DFT results

compound & space group & theory & result \\
\hline
double perovskite La2NiRuO6 & - & HSE06 & computed minimum vertical gap between the valence and conduction bands 1.82 eV \\
I2BrCl & Cmc21 & HSE06 & computed minimum vertical gap between the valence and conduction bands 2.81 eV; computed E$_{gap}$ with SO coupling 2.40 eV; computed lowest direct energy gap with spin–orbit effects 2.72 eV \\
tetragonal AgInGeO$_{4}$ & I$\bar{4}$ & HSE06 & computed minimum vertical gap between the valence and conduction bands 2.56 eV; computed E$_{gap}$ with SO coupling 2.19 eV \\
triclinic C$_{24}$H$_{24}$B$_{2}$O$_{6}$ & P$\bar{1}$ & HSE06 & computed minimum vertical gap between the valence and conduction bands 3.92 eV; computed E$_{gap}$ with SO coupling 3.92 eV \\